Formula, System, Functional, Remark, Initial-state zinc 1s core-electron binding energy minus its mean value in the film without defects [eV], "Zn 1s BE shift (initial state only, same atom, defective minus pristine) [eV]"
amorphous InGaZnO4 (cooled at 270 K/ps), "Zn atom (bonded to 4 O; 3.99 Å from the defect) at interstitial H (charge +1; as a hydroxyl; nearest metals Zn at 2.6 Å, In at 2.6 Å, In at 2.7 Å, Ga at 3.4 Å and Ga at 3.4 Å)", r²SCAN, "not checked against measurements; a learned potential made the glass; without the cell's charged background, about 0.2 eV higher per unit of positive charge; with the core hole its sign may differ", -0.13, 0.14